DFT results

formula	space group	case	theory	remark	result
pristine (-111) facet of m-HfO2	-	O atom (in C5HF6O2; bonded to C, and to Hf of the surface; one of 2 alike) of reacted hexafluoroacetylacetone (enol) (split into C5HF6O2 (on Hf) and H (on O)), adsorbate coverage of 0.76 per nm²	r2SCAN ΔSCF on r2SCAN+rVV10 geometries	not checked against measurements; other products may be lower; less sure, as electrons probably drifted into a level that the hole pulls down	core-level O 1s binding-energy shift (relative to O bonded to C in gaseous Hhfac) -1.49 eV; final-state (screening) part of the O 1s shift (relative to O bonded to C in gaseous Hhfac) -1.37 eV
Si-face 4H-SiC(0001) with 1 ML of H in on-top sites	-	O atom (in OH; bonded to H, and to Si of the surface; donating an H bond to N) of reacted N2O (split into N2 (with no bond to the surface) and OH (with H from the slab, on Si)), adsorbate coverage of 1.02 per nm²	HSE06 ΔSCF on r2SCAN+rVV10 geometries	not checked against measurements; other products may be lower	ΔBE(O 1s) vs. O bonded to N in N2O(g) -4.59 eV
amorphous InGaZnO4 (cooled at 270 K/ps)	-	O atom (neighbours Ga at 1.83 Å (which has 4 O), In at 2.15 Å (6 O), In at 2.16 Å (5 O); 2.68 Å from the defect) at interstitial H (charge -1; as H on metal; nearest metals Zn at 1.7 Å, In at 1.9 Å, Zn at 2.6 Å, Ga at 2.8 Å and Ga at 3.0 Å)	HSE06 ΔSCF on r2SCAN geometries	not checked against measurements; a learned potential made the glass; usually not the lowest form at this charge; without the cell's charged background, about 0.2 eV higher per unit of positive charge	O 1s XPS binding energy shift vs. the mean over O atoms in the defect-free film -0.49 eV
bixbyite In2O3	-	H-Ga pair (H_i–Ga_In), charge +1, on the In site with 6 O at 2.13 to 2.23 Å, atom: O with 1 H at 0.99 Å, 3 In at 2.19 to 2.24 Å and 1 O at 2.57 Å, 1.0 Å from the defect	HSE06 ΔSCF on r2SCAN geometries	such values missed their lab check	O 1s core-electron binding energy shift (ΔCEBE) relative to the pristine lattice 2.18 eV
In-Ga-O in the amorphous phase (In:Ga at. ratio 3:1)	-	hydroxyl's O at an O vacancy holding two H (charge +2)	r2SCAN ΔSCF	a learned potential made the glass; without the cell's charged background, about 0.2 eV higher per unit of positive charge; some sites include a lasting rearrangement of the glass	avg. ΔBE(O 1s) (4 sites, vs. mean O BE of the defect-free film) 1.73 eV; O 1s binding energy minus its mean over O atoms in the defect-free film, lowest of 4 sites 1.34 eV; maximum ΔEB(O 1s) over 4 sites, referenced to the mean for O in the defect-free film 2.41 eV
amorphous Ga-Zn oxide (Ga:Zn = 1:2)	-	O atom (neighbours Ga at 1.83 Å (which has 4 O), Zn at 1.90 Å (3 O), Zn at 2.01 Å (4 O); 2.82 Å from the defect) at an O vacancy (charge 0; the missing O was bonded to 1 Ga and 3 Zn; nearest metals Zn at 1.5 Å, Ga at 1.7 Å, Zn at 2.0 Å, Zn at 3.1 Å and Zn at 3.2 Å)	LAK ΔSCF on r2SCAN geometries	not checked against measurements; a learned potential made the glass	O 1s XPS binding energy shift vs. the mean over O atoms in the defect-free film -0.96 eV
α-Al2O3	R-3c	Al-site Mg, charge -1, atom: O with 3 Al at 1.81 to 1.92 Å and 1 Mg at 1.95 Å, 1.9 Å from the defect	HSE06 ΔSCF on r2SCAN geometries	such values missed their lab check	O 1s core-electron binding energy shift (ΔCEBE) relative to the pristine lattice -0.87 eV
amorphous SiO2 film on amorphous InGaZnO4	-	O atom (bonded to 1 Si at 1.61 Å, 1 In at 2.02 Å and 1 Zn at 2.30 Å; 2.6 Å from the defect's centre; 0.5 Å into the amorphous SiO2 from the interface) at an O vacancy with added F (charge +1; 2.1 Å into the amorphous SiO2 from the interface) in a stack	r2SCAN ΔSCF on HSE06 geometries	atoms' shifts narrowly missed their lab check; one small model of the interface; includes a wider rearrangement of the stack; atoms move off their sites	ΔBE (O 1s, same atom, with defect minus without) 1.13 eV
bare TiN(100) surface	-	O atom (bonded to H and C, and to Ti of the surface; donating an H bond to O) of intact adsorbed hexafluoroacetylacetone (enol), adsorbate coverage of 0.86 per nm²	PBEsol ΔSCF on r2SCAN+rVV10 geometries	not checked against measurements; at best metastable, as a reacted form is lower	core-level O 1s binding-energy shift (relative to O bonded to H and C in gaseous Hhfac, after adding the adsorbate-free surface's work function) -4.11 eV
orthorhombic Hf0.5Zr0.5O2(100) on amorphous Al2O3	-	O atom (bonded to 2 Al at 1.77 to 1.93 Å and 1 Zr at 2.15 Å; 2.4 Å from the defect's centre; 1.0 Å into the amorphous Al2O3 from the interface) at interstitial H (charge -1; 2.3 Å into the amorphous Al2O3 from the interface) in a stack	PBEsol ΔSCF on HSE06 geometries	atoms' shifts narrowly missed their lab check; one small model of the interface; the alloy is an ordered stand-in; includes a wider rearrangement of the stack; atoms move off their sites; includes this model's interface dipole	core-level O 1s binding-energy shift (relative to the mean line inside the orthorhombic Hf0.5Zr0.5O2 without the defect) -0.07 eV; initial-state part of the O 1s shift (relative to the mean line inside the orthorhombic Hf0.5Zr0.5O2 without the defect) -0.61 eV; O 1s final-state shift relative to the mean line of the defect-free orthorhombic Hf0.5Zr0.5O2 interior 0.54 eV
bare NiSi(010), in the setting Pnma, whose b is the shortest axis	-	O atom (in O3Ru; bonded to Ru, and to Si and Ni of the surface) of reacted RuO4 (split into O3Ru (on Ni and Si) and O (on Si)), coverage 0.89 per nm²	r2SCAN ΔSCF on r2SCAN+rVV10 geometries	not checked against measurements; the thin slab distorts; the surface is metastable, as it has a lower form; other products may be lower	BE(O 1s) + Φ(adsorbate-free surface) − BE(O 1s, O bonded to Ru in RuO4 gas) -4.30 eV; O 1s CLS in the initial-state approximation, relative to O bonded to Ru in gas-phase RuO4, after addition of the adsorbate-free slab's work function -1.82 eV; O 1s BE shift due to final-state effects, referenced to O bound to Ru in RuO4 vapor (WF of the adsorbate-free surface added to the BE) -2.48 eV
amorphous In-Ga-Zn-O (In:Ga:Zn = 10:1:1)	-	O atom (neighbours In at 2.08 Å (which has 6 O), In at 2.18 Å (6 O), In at 2.26 Å (6 O), In at 2.63 Å (5 O); 2.6 Å from the defect) at an O vacancy (charge 0; the missing O was bonded to 2 In and 1 Zn; nearest metals In at 1.7 Å, In at 1.9 Å, Zn at 2.1 Å, In at 3.4 Å and In at 3.5 Å)	LAK ΔSCF on r2SCAN geometries	not checked against measurements; a learned potential made the glass; it may ionize in a larger cell	O 1s XPS binding energy shift vs. the mean over O atoms in the defect-free film -0.40 eV
amorphous In-Ga-Zn-O (In:Ga:Zn = 1:1:2)	-	O atom (of a hydroxyl; neighbours Zn at 1.96 Å (which has 4 O), In at 2.13 Å (5 O); H at 0.979 Å; 0.98 Å from the defect) at interstitial H (charge +1; as a hydroxyl; nearest metals Zn at 2.3 Å, In at 2.5 Å, Zn at 2.6 Å, In at 2.7 Å and Zn at 3.2 Å)	HSE06 ΔSCF on r2SCAN geometries	a learned potential made the glass; without the cell's charged background, about 0.2 eV higher per unit of positive charge	O 1s XPS binding energy shift vs. the mean over O atoms in the defect-free film 0.83 eV
Si(110)–SiO2 interface	-	O atom (bonded to 2 Si at 1.62 to 1.67 Å with an angle of 128°; 5.7 Å from the defect's centre; 1.0 Å into the amorphous SiO2 from the interface) at interstitial H (charge -1; 4.5 Å into the Si from the interface) in a stack	PBEsol ΔSCF on HSE06 geometries	atoms' shifts narrowly missed their lab check; one small model of the interface	ΔBE (O 1s, same atom, with defect minus without) -0.27 eV; initial-state component of the O 1s CLS vs. the same atom in the defect-free cell -0.27 eV; core-hole screening contribution to the O 1s shift with respect to the same atom in the absence of the defect 0.00 eV
In-Zn-O in the amorphous phase (In:Zn at. ratio 1:2)	-	O atom (neighbours In at 2.09 Å (which has 5 O), In at 2.13 Å (6 O), In at 2.27 Å (6 O), Zn at 2.30 Å (5 O)), non-defective cell, melt-quench realization 2	LAK ΔSCF on r2SCAN geometries	not checked against measurements; a learned potential made the glass	O 1s XPS binding energy shift vs. the mean over O atoms in the defect-free film -0.02 eV
a-SiO2 between two Ru(0001) contacts (1.1 extra O/nm²)	-	O atom (bonded to 2 Si at 1.61 to 1.62 Å with an angle of 146°; 2.5 Å from the defect's centre; 3.5 Å into the amorphous SiO2 from the electrode's outer plane) at F on O's site (2.4 Å into the amorphous SiO2 from the electrode's outer plane) in a stack	r2SCAN ΔSCF	atoms' shifts narrowly missed their lab check; one small model of the interface	ΔBE (O 1s, same atom, with defect minus without) 0.67 eV
amorphous In-Ga-Zn-O (In:Ga:Zn = 5:1:6)	-	O atom (neighbours Zn at 1.98 Å (which has 4 O), Zn at 1.98 Å (4 O), Zn at 2.04 Å (4 O), In at 2.09 Å (5 O); 3.14 Å from the defect) at an O vacancy holding one H (charge +1; as H on metal; the missing O was bonded to 1 In, 1 Ga and 1 Zn; nearest metals Zn at 1.8 Å, Ga at 2.0 Å, In at 2.7 Å, Zn at 3.3 Å and Zn at 3.4 Å)	HSE06 ΔSCF on r2SCAN geometries	not checked against measurements; a learned potential made the glass; without the cell's charged background, about 0.2 eV higher per unit of positive charge	O 1s XPS binding energy shift vs. the mean over O atoms in the defect-free film 0.03 eV
HfO2/SiO2 on Si(001) (model 2)	-	O atom (bonded to 2 Si at 1.60 to 1.68 Å with an angle of 146°; 3.0 Å from the defect's centre; 1.0 Å into the amorphous SiO2 from the Si/SiO2 interface at the channel's upper face) at a Si dangling bond (backed by three Si) (charge -1; 0.4 Å into the Si from the Si/SiO2 interface at the channel's upper face) in a stack	PBEsol ΔSCF on HSE06 geometries	atoms' shifts narrowly missed their lab check; one small model of the interface	ΔBE (O 1s, same atom, with defect minus without) -0.44 eV; initial-state component of the O 1s CLS vs. the same atom in the defect-free cell -0.46 eV; core-hole screening contribution to the O 1s shift with respect to the same atom in the absence of the defect 0.02 eV
monoclinic ZrO2	P21/c	S on O's site, charge +2, on the O site with 3 Zr at 2.05 to 2.16 Å, atom: O with 1 S at 1.70 Å and 3 Zr at 2.18 to 2.28 Å, 1.7 Å from the defect	PBEsol ΔSCF on r2SCAN geometries	such values missed their lab check	O 1s core-level shift relative to the same site in the perfect crystal 2.38 eV; O 1s binding energy minus its site-averaged value in the defect-free lattice 2.15 eV
stack of HfO2 (monoclinic, (010) orientation) between TiN(001) electrodes with its oxygen content raised by 3.7 atoms/nm²	-	O atom (bonded to 3 Hf at 2.00 to 2.13 Å; 2.8 Å from the defect's centre; 4.2 Å into the monoclinic HfO2(010) from the electrode's outer plane) at F on O's site (2.0 Å into the monoclinic HfO2(010) from the electrode's outer plane) in a stack	LAK ΔSCF on r2SCAN geometries	atoms' shifts narrowly missed their lab check; one small model of the interface; the shift's zero is unsure by a few tenths of an eV	ΔEB(O 1s) with respect to the mean EB 3 to 5.5 Å from the metal in monoclinic HfO2(010) without the defect -0.04 eV
amorphous SiO2 with a monoclinic HfO2(001) overlayer	-	O atom (bonded to 1 H at 0.96 Å and 2 Hf at 2.05 to 2.25 Å; bonded to the added H; 0.3 Å into the monoclinic HfO2 from the interface) at an O vacancy with added 2 H (charge +2; 0.1 Å into the monoclinic HfO2 from the interface) in a stack	HSE06 ΔSCF	atoms' shifts narrowly missed their lab check; one small model of the interface	O 1s BE shift vs. the mean BE inside defect-free m-HfO2 2.40 eV
Si0.5Ge0.5(100)(2×1) surface with one hydrogen atom bonded to each end of every dimer	-	O atom (bonded to 2 Si of the surface) of reacted O3 (split into O (on Si) and O2 (on Ge and Si)), adsorbate coverage of 0.82 per nm²	r2SCAN ΔSCF on r2SCAN+rVV10 geometries	not checked against measurements; one random arrangement of the alloy; other products may be lower	ΔBE(O 1s) vs. O bonded to O in O3(g) -5.77 eV; initial-state term of ΔEB(O 1s) relative to O bonded to O in gaseous O3 -2.87 eV; final-state part of ΔBE(O 1s) vs. O bonded to O in O3(g) -2.90 eV
amorphous In-Ga-Zn-O (In:Ga:Zn = 4:2:3)	-	O atom (neighbours Ga at 1.84 Å (which has 3 O), Zn at 1.90 Å (4 O), In at 2.08 Å (5 O); 2.02 Å from the defect) at an O vacancy holding one H (charge +1; as H on metal; the missing O was bonded to 2 In and 2 Ga; nearest metals Ga at 1.8 Å, Ga at 2.1 Å, In at 2.5 Å, In at 2.5 Å and Zn at 3.2 Å)	r2SCAN ΔSCF	not checked against measurements; a learned potential made the glass; without the cell's charged background, about 0.2 eV higher per unit of positive charge	O 1s XPS binding energy shift vs. the mean over O atoms in the defect-free film 0.32 eV
m-HfO2(001) between two TaN(001) contacts	-	O atom (bonded to 2 Hf at 1.93 to 2.15 Å and 1 Ta at 2.11 Å; 2.0 Å into the monoclinic HfO2(001) from the electrode's outer plane) in a stack	PBEsol ΔSCF on r2SCAN geometries	atoms' shifts narrowly missed their lab check; one small model of the interface; the stack has a lower, rebuilt form; the shift's zero is unsure by a few tenths of an eV	core-level shift (CLS) of O 1s from its mean binding energy in (001)-oriented monoclinic HfO2 between 3 and 5.5 Å from the metal -0.26 eV; O 1s binding energy shift due to initial-state effects, relative to the line averaged over the region of monoclinic HfO2(001) lying 3 to 5.5 Å from the metal -0.20 eV; screening part of the O 1s CLS vs. the mean line in m-HfO2(001) at 3–5.5 Å from the metal -0.06 eV
quartz (SiO2)	P3221	O-Ge pair (O_i–Ge_Si), charge -2, atom: O with 1 Si at 1.67 Å and 1 Ge at 1.86 Å, part of the defect	r2SCAN ΔSCF	such values missed their lab check	O 1s core-electron binding energy shift (ΔCEBE) relative to the pristine lattice -4.53 eV; O 1s BE shift due to initial-state effects, relative to the perfect lattice -3.79 eV; final-state contribution to the O 1s core-level shift relative to the perfect crystal -0.74 eV
amorphous In-Ga-Zn-O (In:Ga:Zn = 2:1:3)	-	O atom (neighbours Zn at 1.94 Å (which has 4 O), In at 2.10 Å (6 O), In at 2.13 Å (6 O), In at 2.32 Å (6 O)), non-defective cell, melt-quench realization 1	r2SCAN ΔSCF	not checked against measurements; a learned potential made the glass	O 1s XPS binding energy shift vs. the mean over O atoms in the defect-free film -0.30 eV
HfO2 on Si(001)	-	O atom (bonded to 2 Si at 1.59 to 1.67 Å with an angle of 144°; 1.6 Å from the defect's centre; 0.2 Å into the Si from the interface) at a Si dangling bond (backed by two Si and one O) (charge +1; 1.1 Å into the Si from the interface) in a stack	PBEsol ΔSCF on HSE06 geometries	atoms' shifts narrowly missed their lab check; one small model of the interface; includes this model's interface dipole	O 1s BE shift (reference: mean peak position inside the amorphous HfO2, defect absent) 1.09 eV; initial-state (IS) core-level shift ΔEIS of O 1s, with the mean binding energy inside the defect-free amorphous HfO2 taken as zero 1.20 eV; final-state shift ΔEFS(O 1s) vs. the mean line inside a-HfO2 without the defect -0.11 eV
amorphous Al2O3 film on amorphous In3GaZn2O8	-	O atom (bonded to 1 H at 0.98 Å, 1 Zn at 1.97 Å and 1 In at 2.14 Å; bonded to the added H; 1.7 Å into the amorphous In3GaZn2O8 from the interface) at an O vacancy with added 2 H (charge +2; 2.0 Å into the amorphous In3GaZn2O8 from the interface) in a stack	PBEsol ΔSCF on HSE06 geometries	atoms' shifts narrowly missed their lab check; one small model of the interface; includes a wider rearrangement of the stack; the passivant doesn't stay bonded at the defect	O 1s BE shift (reference: mean peak position inside the amorphous In3GaZn2O8, defect absent) 1.26 eV; initial-state (IS) core-level shift ΔEIS of O 1s, with the mean binding energy inside the defect-free amorphous In3GaZn2O8 taken as zero 0.59 eV; final-state shift ΔEFS(O 1s) vs. the mean line inside a-In3GaZn2O8 without the defect 0.67 eV
amorphous HfO2 film on amorphous InGaZnO4	-	O atom (bonded to 2 Hf at 2.01 to 2.11 Å and 1 Ga at 2.09 Å; 0.4 Å into the amorphous InGaZnO4 from the interface) in a stack	r2SCAN ΔSCF on HSE06 geometries	atoms' shifts narrowly missed their lab check; one small model of the interface	O 1s chemical shift from the average binding energy in the bulk-like region of the amorphous InGaZnO4 -0.62 eV
bare NiAl(110) surface	-	O atom (bonded to 2 H, and to Al of the surface) of intact adsorbed H2O, adsorbate coverage of 1.08 per nm²	r2SCAN ΔSCF on r2SCAN+rVV10 geometries	not checked against measurements	O 1s chemical shift from oxygen bonded to 2 H in the free H2O molecule, vacuum-referenced by adding the adsorbate-free surface's work function -0.85 eV; initial-state O 1s CLS vs O bonded to 2 H in H2O(g), after adding Φ of the adsorbate-free surface 2.90 eV; O 1s binding-energy shift due to final-state effects, relative to oxygen bonded to 2 hydrogen atoms in gaseous H2O, after adding the work function of the surface without adsorbates -3.75 eV
Ga-Zn-O in the amorphous phase (Ga:Zn at. ratio 1:5)	-	O atom (neighbours Zn at 1.93 Å (which has 4 O), Zn at 1.95 Å (3 O), Ga at 1.96 Å (4 O), Zn at 1.97 Å (4 O); 2.86 Å from the defect) at an O vacancy (charge +2; the missing O was bonded to 4 Zn; nearest metals Zn at 2.4 Å, Zn at 2.5 Å, Zn at 2.5 Å, Zn at 2.7 Å and Zn at 3.6 Å)	r2SCAN ΔSCF	not checked against measurements; a learned potential made the glass; without the cell's charged background, about 0.2 eV higher per unit of positive charge	O 1s XPS binding energy shift vs. the mean over O atoms in the defect-free film 1.04 eV
SiO2 on Si0.75Ge0.25(110) strained to Si	-	O atom (bonded to 2 Si at 1.64 Å with an angle of 149°; 2.5 Å from the defect's centre; 2.9 Å into the amorphous SiO2 from the interface) at an O vacancy (charge 0; 0.9 Å into the amorphous SiO2 from the interface) in a stack	PBEsol ΔSCF on HSE06 geometries	atoms' shifts narrowly missed their lab check; one small model of the interface	O 1s BE shift (reference: mean peak position inside the amorphous SiO2, defect absent) -0.45 eV; initial-state (IS) core-level shift ΔEIS of O 1s, with the mean binding energy inside the defect-free amorphous SiO2 taken as zero 0.14 eV; final-state shift ΔEFS(O 1s) vs. the mean line inside a-SiO2 without the defect -0.59 eV